Nb$_{2}$La$_{3}$N$_{6}$ (I4/mmm, No. 139); DFT-r2SCAN; density: 6.81 g/cm³; energy above competing phases: -213 meV/atom; cohesive energy: 6.41 eV/atom; states at Fermi level: 0.17 per eV per atom